Calculated properties

optB88-vdW//rev-vdW-DF2 gives the reaction CH3C(O)2CHC(CH)O* + O* → CH3C(O)2CHC(C)O* + OH* on Ru(10-11) (remark: not checked against measurements) a reaction energy (each species adsorbed separately) of 0.13 eV.

rev-vdW-DF2//r²SCAN+rVV10 gives the reaction Mo(cht)(CO)3 → Mo(cht)(CO)3* (between the inhibitors; Mo(cht)(CO)3 = tricarbonyl(cycloheptatriene)molybdenum) at a full inhibitor layer of ethanol (bound by EtOH → C2H5O* + ½ H2; 5.9 per nm²), less one molecule per cell, on clean Mo(110) (surface cell area 1.54 nm²) (remark: not checked against measurements; the inhibitors move aside, over an unknown barrier; the reference layer relaxed to a lower form) a reaction energy (from the separated reactants to the adsorbed products) of -3.58 eV.